{"compound": "VTeO3F", "space_group": "P21/m", "method": "PBE+U", "largest spin moment on one atom [μB]": 1.920}
{"compound": "ZrSnS₄", "system": "ultrathin sheet", "method": "HSE", "theoretical smallest direct gap [eV]": 1.726}
{"compound": "CdInAlO₄", "space_group": "No. 160", "system": "+2% uniaxial deformation along [11-20], cell otherwise fixed", "method": "GGA-PBEsol", "theoretical smallest direct gap [eV]": 1.046}
{"compound": "Zr₆CoAl₂", "space_group": "No. 189", "system": "+1.5% uniaxial strain parallel to [11-20]", "method": "GGA-PBEsol", "mean transverse strain [%]": -0.414}
{"compound": "W₄S₃Se₅", "space_group": "No. 8", "method": "CHGNet 0.3.0+D3(BJ) (machine-learned potential)", "volume [Å³ per atom]": 19}
{"compound": "CuCl2", "system": "sheet", "method": "r²SCAN", "largest spin moment on one atom [μB]": 0.545}
{"compound": "GaTe", "system": "sheet", "method": "LDA", "electron affinity [eV]": 3.8}
{"compound": "L10 NiZn", "space_group": "P4/mmm", "method": "GGA-PBE", "bulk modulus [GPa]": 148}
{"compound": "InTe", "space_group": "Fm-3m", "method": "r2SCAN+D3(BJ)", "density of states within about 0.2 eV of the Fermi level [states/eV per atom]": 0.453, "mean Fermi velocity [10⁵ m/s]": 9.987}
{"compound": "W₂Se₃S", "system": "ultrathin sheet, isotropic in-plane strain of +1%", "method": "r2SCAN+rVV10", "theoretical smallest direct gap [eV]": 1.629}
{"compound": "SnSi₄Ge₅", "space_group": "No. 119", "system": "-1.2% equibiaxial strain in (001)", "method": "GGA-PBE", "volume [Å³ per atom]": 23}
{"compound": "zinc-blende beryllium sulfide", "method": "GW (G0W0@LDA)", "theoretical smallest direct gap [eV]": 7.135}
{"compound": "SrPb₃", "space_group": "No. 221", "system": "-3% equibiaxial strain in (001)", "method": "GGA-PBEsol", "mean in-plane stress, positive in tension [GPa]": -2.246}
{"compound": "In4PAs3", "space_group": "R3m", "system": "-2.4% uniaxial strain along [11-20]", "method": "GFN1-xTB (tight binding)", "energy relative to the unstrained cell [meV/atom]": 2.421, "uniaxial stress, positive in tension [GPa]": -1.175}
{"compound": "MgZnO2", "space_group": "R-3m", "system": "+1% uniaxial strain along [11-20]", "method": "PBEsol+D3", "volume [Å³ per atom]": 9}
{"compound": "lithium thiogallate", "space_group": "No. 4", "system": "+3.6% uniaxial strain parallel to [100]", "method": "GGA-PBEsol", "theoretical band gap [eV]": 2.2, "lab value": "unstrained LiGaS2 (Pna21): band gap = 4.15 eV"}
{"compound": "LiGaMo2O8", "space_group": "P-1", "system": "-3.6% biaxial strain in the (010) plane, other dimensions held", "method": "GGA-PBEsol", "remark": "without LO-TO splitting", "highest zone-center phonon [cm⁻¹]": 990}
{"compound": "MgCd₂ZnO₄", "space_group": "No. 160", "method": "GGA-PBEsol", "formation energy [eV per atom]": -1.5}
{"compound": "MoNbS₄", "space_group": "No. 187", "method": "LDA", "bulk modulus [GPa]": 65}
{"compound": "sulfur", "space_group": "No. 221", "method": "LDA", "bulk modulus [GPa]": 102, "lab value": "S (orthorhombic, Fddd): bulk modulus = 7.7 GPa"}
{"compound": "Sc₂Y₂Al₃N₇", "space_group": "No. 8", "method": "GGA-PBEsol", "mean distance from the Y site to its 6 nearest neighbours [Å]": 2.323}
{"compound": "Ga₄Al₂N₃P₃", "space_group": "No. 156", "system": "at 3 gigapascals", "method": "GGA-PBEsol", "change in volume [%]": -2.458}
{"compound": "copper", "system": "at 8 gigapascals", "method": "PBE+D3(BJ)", "density of states within about 0.2 eV of the Fermi level [states/eV per atom]": 0.288, "mean Fermi velocity [10⁵ m/s]": 11.07}
{"compound": "STAS (Sr₃Al₃Si₂TaO₁₄)", "method": "SevenNet-l3i5+D3(BJ) (machine-learned potential)", "shear modulus (Hill average) [GPa]": 51.71, "Young's modulus (Hill average) [GPa]": 133.0, "elastic constant C11 [GPa]": 155.0, "elastic constant C12 [GPa]": 63.90, "elastic constant C13 [GPa]": 76.16, "elastic constant C33 [GPa]": 199.4}